Computed values

1. Ti2AlN (titanium aluminum nitride) [P63/mmc], selenium atom occupying a nitrogen lattice site, 1 in 8: r²SCAN density of states within about 0.4 eV of the Fermi energy 0.448 states/eV per atom
2. Ca3Ni7Ge2 (calcium nickel germanide) [R-3m]: r²SCAN ΔEf -0.29 eV atom⁻¹